At the DFT-HSE06 level, an O vacancy with added NH near the interface of amorphous La2O3 on amorphous SiO2 (1.8 Å into the amorphous La2O3 from interface 1) (remark: one site in one model; the passivant doesn't stay bonded at the defect; this method missed its lab check) shows an isotropic N-14 hyperfine coupling of the atom with the most spin (charge state +3) of 21.7 MHz.
According to DFT-HSE06, near-interface Ga vacancy in a pseudomorphic Al0.25Ga0.75N/GaN(0001) heterostructure (6.2-Å depth in GaN relative to interface 1, (0001) (Ga-polar) GaN face adjoining Al0.25Ga0.75N, bonded to 4 N atoms) (remark: one site in one model; this method missed its lab check) has an isotropic N-14 hyperfine coupling of the atom with the most spin (charge state -1) of 18.8 MHz.
At the DFT-HSE06 level, O vacancy with added N near the amorphous HfO2/amorphous InGaZn4O7 interface (in the amorphous HfO2, 0.2 Å away from interface 1) (remark: one site in one model; this method missed its lab check) shows an isotropic N-14 hyperfine coupling of the atom with the most spin (charge state +2) of 25.0 MHz.
According to DFT-HSE06, N_O + H near the interface of amorphous Al2O3 on amorphous InGaZn4O7 (in the amorphous InGaZn4O7, 2.2 Å away from interface 1) (remark: one site in one model; the passivant doesn't stay bonded at the defect; its depth differs with its charge; this method missed its lab check) has an isotropic N-14 hyperfine coupling of the atom with the most spin (charge state +2) of 20.4 MHz.
At the DFT-HSE06 level, O-site N near the a-Al2O3/a-In3GaZn2O8 interface (2.4 Å from interface 1 in a-In3GaZn2O8, coordinated by 2 Ga and 1 Zn) (remark: one site in one model; this method missed its lab check) shows an isotropic N-14 hyperfine coupling of the atom with the most spin (charge state +4) of 42.5 MHz.
At the HSE06+D3(BJ) level, an O vacancy with 2 N in place of 2 O beside it near the interface of amorphous Al2O3 on monolayer MoS2 (in the amorphous Al2O3, 1.5 Å away from interface 1) (remark: one site in one model; this method missed its lab check) shows an isotropic N-14 hyperfine coupling of the atom with the most spin (charge state +1) of 21.9 MHz.
According to DFT-HSE06, N on O's site near the interface of amorphous HfO2 on amorphous InGa3Zn2O8 (5.5 Å into the amorphous HfO2 from interface 1, at a site bonded to 4 Hf) (remark: one site in one model; this method missed its lab check) has an isotropic N-14 hyperfine coupling of the atom with the most spin (charge state 0) of 21.2 MHz.
At the DFT-HSE06 level, a Ga vacancy near the interface of SiO2 on the polar faces of Al0.25Ga0.75N (interface 2: N-polar Al0.25Ga0.75N(000-1) against SiO2, site 3.9 Å into Al0.25Ga0.75N with 4 N neighbours) (remark: one site in one model; the defect moves or rebonds away from this site; this method missed its lab check) shows an isotropic N-14 hyperfine coupling of the atom with the most spin (charge state +2) of 52.3 MHz.
At the DFT-HSE06 level, interstitial N near the interface of SiO2 on Si3N4 (3.1 Å into the amorphous Si3N4 from interface 1, bonded to 1 N + 2 Si at charge +1, bonded to 3 Si at charge -3) (remark: one site in one model; this method missed its lab check) shows an isotropic N-14 hyperfine coupling of the atom with the most spin (charge state -2) of 36.2 MHz.
According to HSE06+D3(BJ), an interfacial O-vacancy–NH complex at the a-HfO2/1L-WS2 interface (in the amorphous HfO2, 1.1 Å away from interface 1) (remark: one site in one model; this method missed its lab check) has an isotropic N-14 hyperfine coupling of the atom with the most spin (charge state +1) of 31.8 MHz.
According to DFT-HSE06, O vacancy with added N near the amorphous HfO2/amorphous SiO2 interface (model 2) (in the amorphous HfO2, 1.0 Å away from interface 1) (remark: one site in one model; this method missed its lab check) has an isotropic N-14 hyperfine coupling of the atom with the most spin (charge state +4) of 41.4 MHz.
At the DFT-HSE06 level, N on O's site near the interface of amorphous Al2O3 on amorphous InGaZnO4 (2.6 Å into the amorphous Al2O3 from interface 2, at a site bonded to 2 Al) (remark: one site in one model; this method missed its lab check) shows an isotropic N-14 hyperfine coupling of the atom with the most spin (charge state 0) of 28.9 MHz.